DFT results

α-cristobalite SiO2(101) with 4.9 single silanols per nm², C atom (bonded to 3 H and C; one of 6 alike) of intact adsorbed Ga(iPr)3, coverage 0.61 per nm²; HSE06 ΔSCF on r²SCAN+rVV10 geometries (remark: not checked against measurements); core-level C 1s binding-energy shift (relative to C bonded to 3 H and C in gaseous Ga(iPr)3, a mean over 6 such atoms): -0.85 eV
hydroxylated α-Al2O3(0001) (5.1 terminal OH/nm², 5.1 bridging OH/nm²), C atom (in C4H13N2Si; bonded to 3 H and N; one of 4 alike) of the adsorbed product of the step O-H* + SiH(NMe2)3 → O-SiH(NMe2)2* + HNMe2, surface concentration Γ = 0.73 nm⁻²; PBEsol ΔSCF on r²SCAN+rVV10 geometries (remark: not checked against measurements; the product may have lower forms); core-level C 1s binding-energy shift (relative to C bonded to 3 H and N in gaseous SiH(NMe2)3): -0.52 eV
fluorinated monoclinic HfO2(-111), with 18.3 F per nm², C atom (bonded to 2 C and F; one of 2 alike) of intact adsorbed hexafluorobutadiene, coverage 0.76 per nm²; HSE06 ΔSCF on r²SCAN+rVV10 geometries (remark: not checked against measurements; the surface is metastable, as it has a lower form); core-level C 1s binding-energy shift (relative to C bonded to 2 C and F in gaseous C4F6): -0.56 eV
clean β-Si3N4(0001) surface, C atom (bonded to 3 H and C; C-C 1.53 Å) of intact adsorbed Ru(EtCp)2, surface concentration Γ = 0.67 nm⁻²; HSE06 ΔSCF on r²SCAN+rVV10 geometries (remark: not checked against measurements; the surface is metastable, as it has a lower form; partly dissociated, with a bond stretched by over 18%); core-level C 1s binding-energy shift (relative to C bonded to 3 H and C in gaseous Ru(EtCp)2): 0.24 eV